{"compound": "hexagonal Pd1 Sc6 Si2(101̄0) surface", "space_group": "No. 189", "system": "18.9 Å film", "method": "hybrid DFT (HSE06)", "density of states within about 0.2 eV of the Fermi level [states/eV per atom]": 0.875}
{"compound": "tetragonal Ga4 Sr1 Y1(100) surface", "space_group": "No. 119", "system": "4.2 Å film", "method": "hybrid DFT (HSE06)", "density of states within about 0.2 eV of the Fermi level [states/eV per atom]": 0.515}
{"compound": "SrCa5Mg4", "space_group": "P4/mmm", "system": "(110) surface, 11.1 Å film", "method": "vdW-DF3-opt1", "density of states within about 0.2 eV of the Fermi level [states/eV per atom]": 1.131}
{"compound": "orthorhombic Ba2 Cu1 O3(100) surface", "space_group": "No. 71", "system": "5.6 Å film", "method": "hybrid DFT (HSE06)", "remark": "doubtful", "density of states within about 0.2 eV of the Fermi level [states/eV per atom]": 0.261}
{"compound": "orthorhombic As2 Zr3(001) surface", "space_group": "No. 62", "system": "10.1 Å film", "method": "DFT (PBEsol)", "density of states within about 0.2 eV of the Fermi level [states/eV per atom]": 0.821}
{"compound": "orthorhombic Ge4 Ir2 La1 Sr1", "space_group": "No. 38", "method": "r2SCAN+SOC", "density of states within about 0.2 eV of the Fermi level [states/eV per atom]": 0.456}
{"compound": "tetragonal Ga2 Ni1 Rh1 Sr1(100) surface", "space_group": "No. 119", "system": "8.2 Å film", "method": "vdW-DF3-opt2", "density of states within about 0.2 eV of the Fermi level [states/eV per atom]": 0.570}
{"compound": "orthorhombic Mo1 Nb1 Si1(001) surface", "space_group": "No. 62", "system": "16.1 Å film", "method": "WC", "density of states within about 0.2 eV of the Fermi level [states/eV per atom]": 0.812}
{"compound": "tetragonal Cr1 N5 Nb2 Ta2", "space_group": "No. 107", "method": "DFT (r2SCAN)", "remark": "not the ground state", "density of states within about 0.2 eV of the Fermi level [states/eV per atom]": 0.376, "spin polarisation near the Fermi level [%]": 6.97, "largest spin moment on one atom [μB]": 2.644}
{"compound": "CrTiCN", "space_group": "P4mm", "method": "DFT (PBEsol)", "density of states within about 0.2 eV of the Fermi level [states/eV per atom]": 0.422, "spin polarisation near the Fermi level [%]": 16.93, "shear modulus (Hill average) [GPa]": 170.7, "Young's modulus (Hill average) [GPa]": 426.1, "elastic constant C11 [GPa]": 516.7, "elastic constant C12 [GPa]": 210.6}
{"compound": "tetragonal Co4 Ge6 Zr1(001) surface", "space_group": "No. 121", "system": "8.5 Å film", "method": "DFT (PBEsol)", "density of states within about 0.2 eV of the Fermi level [states/eV per atom]": 0.533}
{"compound": "tetragonal Ca1 Ga1 Zn3(100) surface", "space_group": "No. 107", "system": "6.3 Å film", "method": "HISS", "density of states within about 0.2 eV of the Fermi level [states/eV per atom]": 0.412}
{"compound": "tetragonal Au1 Cu1 Pt1 Ti1", "space_group": "No. 119", "method": "DFT (PBEsol)", "remark": "doubtful: the average over energy may be far from the value at the Fermi level itself, and can even change the other way", "density of states within about 0.2 eV of the Fermi level [states/eV per atom]": 0.803}
{"compound": "monoclinic Ag2 As1 Mn2 S6(110) surface", "space_group": "No. 12", "system": "5.1 Å film", "method": "DFT (PBEsol)", "remark": "not the ground state", "density of states within about 0.2 eV of the Fermi level [states/eV per atom]": 0.483, "spin polarisation near the Fermi level [%]": 93.93, "largest spin moment on one atom [μB]": 3.251}
{"compound": "tetragonal Ag4 Ca1 Zn2(101) surface", "space_group": "No. 139", "system": "12.5 Å film", "method": "BLYP", "density of states within about 0.2 eV of the Fermi level [states/eV per atom]": 0.316}
{"compound": "tetragonal Mo4 Ta1 W5", "space_group": "No. 123", "method": "DFT (PBEsol)", "remark": "doubtful", "density of states within about 0.2 eV of the Fermi level [states/eV per atom]": 0.565}
{"compound": "hexagonal Ru2 Sn3 Ti3(101̄0) surface", "space_group": "No. 189", "system": "6.3 Å film", "method": "TM", "density of states within about 0.2 eV of the Fermi level [states/eV per atom]": 0.864}
{"compound": "rhombohedral Al3 Co2(101̄1) surface", "space_group": "No. 166", "system": "9.4 Å film", "method": "DFT (PBEsol)", "density of states within about 0.2 eV of the Fermi level [states/eV per atom]": 0.817, "spin polarisation near the Fermi level [%]": -19.54, "largest spin moment on one atom [μB]": 1.117}
{"compound": "hexagonal Al3 Au1 Sc2(101̄0) surface", "space_group": "No. 194", "system": "13.9 Å film", "method": "DFT (PBEsol)", "density of states within about 0.2 eV of the Fermi level [states/eV per atom]": 0.846}
{"compound": "Au1 Pt1 Sn2 Sr1", "system": "(100)-cut slab, about 9 Å thick (on the ordered crystal's own axes), with Pb for the outermost Sn", "method": "mBEEF", "remark": "doubtful", "density of states within about 0.2 eV of the Fermi level [states/eV per atom]": 0.468}
{"compound": "CaY2O2", "space_group": "I4/mmm", "system": "(100) surface, 7.8 Å film", "method": "DFT (r2SCAN)", "remark": "doubtful", "density of states within about 0.2 eV of the Fermi level [states/eV per atom]": 0.624}
{"compound": "tetragonal Cu8 Ge1(100) surface", "space_group": "No. 139", "system": "7.6 Å film", "method": "vdW-DF3-opt1", "density of states within about 0.2 eV of the Fermi level [states/eV per atom]": 0.354}
{"compound": "tetragonal Al3 Cu2 Ru1", "space_group": "No. 123", "method": "hybrid DFT (HSE06)", "density of states within about 0.2 eV of the Fermi level [states/eV per atom]": 0.143}
{"compound": "tetragonal Mo1 Ru1 V1", "space_group": "No. 129", "method": "DFT (r2SCAN)", "density of states within about 0.2 eV of the Fermi level [states/eV per atom]": 0.665}